Simulation summary

- C15H14BrN in Cc: r2SCAN+rVV10 4p orbital population per Br atom (occupied states) 5.0, occupied Br 4p band center relative to the valence band maximum -2.77 eV
- Sr3Ag7In2 in R-3m: r²SCAN 4d orbital population per Ag atom (occupied states) 9.9, occupied Ag 4d band center relative to the Fermi level -4.98 eV, 5s orbital population per In atom (occupied states) 1.5, occupied In 5s band center relative to the Fermi level -5.58 eV, 5p orbital population per In atom (occupied states) 2.6, occupied In 5p band center relative to the Fermi level -2.82 eV
- Mg2Zr2Pt3 in R3m: r²SCAN 4d orbital population per Zr atom (occupied states) 3.1, occupied Zr 4d band center relative to the Fermi level -2.90 eV, 5d orbital population per Pt atom (occupied states) 9.0, occupied Pt 5d band center relative to the Fermi level -4.11 eV
- Y2Cu3AgGe4 in P-4m2: r²SCAN 4s orbital population per Ge atom (occupied states) 1.5, occupied Ge 4s band center relative to the Fermi level -8.94 eV, 4p orbital population per Ge atom (occupied states) 3.2, occupied Ge 4p band center relative to the Fermi level -3.41 eV
- C18H13Cl2NO3 in P-1: r2SCAN+rVV10 2p orbital population per C atom (occupied states) 2.7, occupied C 2p band center relative to the valence band maximum -4.94 eV, 1s orbital population per H atom (occupied states) 0.7, occupied H 1s band center relative to the valence band maximum -5.41 eV, 2p orbital population per O atom (occupied states) 4.3, occupied O 2p band center relative to the valence band maximum -4.52 eV
- LaY2ScSe4 in P2/m: r²SCAN 5d orbital population per La atom (occupied states) 2.3, 4f orbital population per La atom (occupied states) 0.2, occupied La 4f band center relative to the Fermi level -2.38 eV, 4d orbital population per Y atom (occupied states) 2.1, 3d orbital population per Sc atom (occupied states) 1.9, occupied Sc 3d band center relative to the Fermi level -2.68 eV
- VCrZn4 in F-43m: r²SCAN 3d orbital population per V atom (occupied states) 4.1, occupied V 3d band center relative to the Fermi level -0.94 eV, 3d orbital population per Cr atom (occupied states) 5.2, occupied Cr 3d band center relative to the Fermi level -1.38 eV, 3d orbital population per Zn atom (occupied states) 10, occupied Zn 3d band center relative to the Fermi level -7.39 eV
- Ba2Au2Sn3 in Cmcm: r²SCAN 5p orbital population per Ba atom (occupied states) 6.0, occupied Ba 5p band center relative to the Fermi level -13.60 eV, 5d orbital population per Au atom (occupied states) 9.7, occupied Au 5d band center relative to the Fermi level -4.16 eV, 5s orbital population per Sn atom (occupied states) 1.6, occupied Sn 5s band center relative to the Fermi level -7.10 eV
- Mn9Fe4Ga11 in Cmmm: r²SCAN 4p orbital population per Ga atom (occupied states) 2.6, occupied Ga 4p band center relative to the Fermi level -4.01 eV
- Pt5PbSi in P4/mmm: r²SCAN 3p orbital population per Si atom (occupied states) 2.8, occupied Si 3p band center relative to the Fermi level -5.22 eV
- KCuTiSeS2 in P21/m: r²SCAN 4p orbital population per Se atom (occupied states) 4.8, occupied Se 4p band center relative to the Fermi level -3.47 eV, 3p orbital population per S atom (occupied states) 4.8, occupied S 3p band center relative to the Fermi level -3.57 eV
- Rb3LiHg2F9 in P-3m1: r²SCAN 4p orbital population per Rb atom (occupied states) 6.0, occupied Rb 4p band center relative to the Fermi level -8.24 eV, 5d orbital population per Hg atom (occupied states) 9.7, occupied Hg 5d band center relative to the Fermi level -4.82 eV, 2p orbital population per F atom (occupied states) 5.7, occupied F 2p band center relative to the Fermi level -2.44 eV
- ZnMnF4 in P21/c: r2SCAN+U 3d orbital population per Zn atom (occupied states) 10, occupied Zn 3d band center relative to the valence band maximum -4.44 eV, 3d orbital population per Mn atom (occupied states) 5.1, occupied Mn 3d band center relative to the valence band maximum -1.62 eV, 2p orbital population per F atom (occupied states) 5.8, occupied F 2p band center relative to the valence band maximum -4.39 eV
- huntite-type CeFe3(BO3)4: r2SCAN+U 2p orbital population per B atom (occupied states) 1.0, occupied B 2p band center relative to the valence band maximum -6.62 eV, 2p orbital population per O atom (occupied states) 5.0, occupied O 2p band center relative to the valence band maximum -5.02 eV
- ScMnRuSi2 in I-4m2: r²SCAN 3d orbital population per Sc atom (occupied states) 1.8, occupied Sc 3d band center relative to the Fermi level -2.09 eV, 3d orbital population per Mn atom (occupied states) 5.7, occupied Mn 3d band center relative to the Fermi level -2.73 eV, 4d orbital population per Ru atom (occupied states) 7.6, occupied Ru 4d band center relative to the Fermi level -2.78 eV
- SrPbCdO4 in P2/m: r²SCAN 2p orbital population per O atom (occupied states) 5.1, occupied O 2p band center relative to the valence band maximum -1.50 eV
- NdPdAs in P63/mmc: r²SCAN 4p orbital population per As atom (occupied states) 3.9, occupied As 4p band center relative to the Fermi level -3.59 eV
- Cr2Ru3Ir3 in Pm: r²SCAN 3d orbital population per Cr atom (occupied states) 5.0, occupied Cr 3d band center relative to the Fermi level -2.41 eV, 4d orbital population per Ru atom (occupied states) 7.2, occupied Ru 4d band center relative to the Fermi level -3.19 eV, 5d orbital population per Ir atom (occupied states) 7.8, occupied Ir 5d band center relative to the Fermi level -3.80 eV
- C5H12Br3Cu2N in P-1: r2SCAN+rVV10 2p orbital population per C atom (occupied states) 2.9, occupied C 2p band center relative to the valence band maximum -6.06 eV, 4p orbital population per Br atom (occupied states) 5.6, occupied Br 4p band center relative to the valence band maximum -3.47 eV
- YRuGe in Pnma: r²SCAN 4d orbital population per Y atom (occupied states) 2.1, occupied Y 4d band center relative to the Fermi level -2.22 eV, 4d orbital population per Ru atom (occupied states) 7.5, occupied Ru 4d band center relative to the Fermi level -1.99 eV, 4s orbital population per Ge atom (occupied states) 1.3, occupied Ge 4s band center relative to the Fermi level -9.03 eV
- RuIn2 in P4/mmm: r²SCAN 4d orbital population per Ru atom (occupied states) 7.6, occupied Ru 4d band center relative to the Fermi level -2.10 eV, 5s orbital population per In atom (occupied states) 1.0, occupied In 5s band center relative to the Fermi level -6.22 eV, 5p orbital population per In atom (occupied states) 1.9, occupied In 5p band center relative to the Fermi level -3.58 eV
- Zr6MnS2 in P-62m: r²SCAN 4d orbital population per Zr atom (occupied states) 3.2, occupied Zr 4d band center relative to the Fermi level -1.87 eV, 3d orbital population per Mn atom (occupied states) 5.8, occupied Mn 3d band center relative to the Fermi level -2.29 eV, 3p orbital population per S atom (occupied states) 4.5, occupied S 3p band center relative to the Fermi level -5.82 eV
- Ra2MnNpO6 in Fm-3m: r2SCAN+U 3d orbital population per Mn atom (occupied states) 5.1, occupied Mn 3d band center relative to the valence band maximum -2.54 eV, 6d orbital population per Np atom (occupied states) 1.8, occupied Np 6d band center relative to the valence band maximum -3.95 eV, 5f orbital population per Np atom (occupied states) 3.6, occupied Np 5f band center relative to the valence band maximum -2.12 eV
- Na3Ce2AgSe6 in C2/m: r2SCAN+rVV10 4d orbital population per Ag atom (occupied states) 9.9, occupied Ag 4d band center relative to the valence band maximum -2.85 eV, 5d orbital population per Ce atom (occupied states) 2.1, 4f orbital population per Ce atom (occupied states) 1.0, occupied Ce 4f band center relative to the valence band maximum -0.86 eV, 4p orbital population per Se atom (occupied states) 4.7
- La3Mg2Pt3In in Amm2: r²SCAN 5s orbital population per In atom (occupied states) 1.3, occupied In 5s band center relative to the Fermi level -5.69 eV, 5p orbital population per In atom (occupied states) 2.2, occupied In 5p band center relative to the Fermi level -2.46 eV
- Ba6Sb2PSe in P21/c: r2SCAN+rVV10 5p orbital population per Ba atom (occupied states) 6.0, occupied Ba 5p band center relative to the Fermi level -14.43 eV, 5s orbital population per Sb atom (occupied states) 1.8, occupied Sb 5s band center relative to the Fermi level -8.77 eV, 5p orbital population per Sb atom (occupied states) 4.9, occupied Sb 5p band center relative to the Fermi level -1.96 eV
- MoCl2 in Cmce: r2SCAN+U+rVV10 4d orbital population per Mo atom (occupied states) 5.0, occupied Mo 4d band center relative to the valence band maximum -2.25 eV, 3p orbital population per Cl atom (occupied states) 5.3, occupied Cl 3p band center relative to the valence band maximum -3.32 eV
- NiAl2O4 in Cm: r2SCAN+U 3d orbital population per Ni atom (occupied states) 8.2, occupied Ni 3d band center relative to the valence band maximum -2.80 eV, 3p orbital population per Al atom (occupied states) 0.7, occupied Al 3p band center relative to the valence band maximum -5.28 eV, 2p orbital population per O atom (occupied states) 5.2, occupied O 2p band center relative to the valence band maximum -4.06 eV
- Y6In5Ga in Cmmm: r²SCAN 4d orbital population per Y atom (occupied states) 2.1, occupied Y 4d band center relative to the Fermi level -2.09 eV, 5s orbital population per In atom (occupied states) 1.2, occupied In 5s band center relative to the Fermi level -5.97 eV, 5p orbital population per In atom (occupied states) 2.2, occupied In 5p band center relative to the Fermi level -2.31 eV
- ZrV5P3 in P21/m: r²SCAN 4d orbital population per Zr atom (occupied states) 3.2, occupied Zr 4d band center relative to the Fermi level -3.14 eV, 3d orbital population per V atom (occupied states) 4.1, occupied V 3d band center relative to the Fermi level -2.23 eV, 3p orbital population per P atom (occupied states) 3.8, occupied P 3p band center relative to the Fermi level -5.04 eV
- Re3Ge7 in Cmcm: r²SCAN 5d orbital population per Re atom (occupied states) 6.2, occupied Re 5d band center relative to the Fermi level -3.08 eV, 4s orbital population per Ge atom (occupied states) 1.4, occupied Ge 4s band center relative to the Fermi level -9.07 eV, 4p orbital population per Ge atom (occupied states) 2.6, occupied Ge 4p band center relative to the Fermi level -4.39 eV
- LaMgPd6 in P4/mmm: r²SCAN 5d orbital population per La atom (occupied states) 2.2, occupied La 5d band center relative to the Fermi level -2.87 eV, 4f orbital population per La atom (occupied states) 0.3, occupied La 4f band center relative to the Fermi level -2.25 eV, 4d orbital population per Pd atom (occupied states) 9.4, occupied Pd 4d band center relative to the Fermi level -2.44 eV